Computed values

r2SCAN+rVV10 predicts that tetragonal ZnGa₂SiSb₄ (I4̄2m) has a density of 5.38 g/cm³, an energy above competing phases of 21 meV/atom and a cohesive energy of 3.07 eV/atom.

r2SCAN meta-GGA predicts that YMg9 (R-3m) has a shear modulus of 19 GPa and a Young's modulus of 49 GPa.

r2SCAN meta-GGA predicts that cubic La₃CCl₃ (I4₁32) has a net magnetic moment of 0.00 μB/atom.

r2SCAN meta-GGA predicts that Y2Al3Ge (R-3m) has a shear modulus of 67 GPa and a Young's modulus of 160 GPa.

r2SCAN meta-GGA gives monoclinic TiV₂C₃ (C2/m) a net magnetic moment of 0.00 μB/atom.

HSE06 hybrid DFT predicts that monoclinic GaAl₂P₃ (Cc) has a calculated band gap of 2.29 eV.

HSE06 hybrid DFT predicts that monoclinic Hg₂WO₄ (mercurous tungstate) (C2/c) has a calculated band gap of 3.26 eV.

DFT-LDA predicts that Re5Si3 (I4/mcm) has a formation energy of -0.12 eV/atom. In experiments on Re5Si3 (I4/mcm), the formation enthalpy is -157.3 kJ/mol (tetragonal, 298 K, uncertainty 62.8 kJ/mol).